HSE06-D3(BJ)//r2SCAN+rVV10 gives the reaction Br* + H* → HBr(g) (recombinative desorption) at two top atoms that surface each other across a trough (Si-Br and Si-H) on otherwise H-saturated Si(110) (1.25 nm² cell) (remark: not checked against measurements) a reaction energy (to the separated products) of 3.24 eV, a reaction energy (to the adsorbed products, before desorption) of 2.89 eV and a desorption energy of the gaseous product of 0.35 eV.
ωB97M-V//ωB97X-D3(BJ) gives loss of neutral PF3 from gas-phase Pt(PF3)⁺ to give Pt⁺ (remark: not checked against measurements; unsure, as CCSD(T) disagrees; includes a large, rough spin-orbit shift) a dissociation energy at 0 K of 2.79 eV.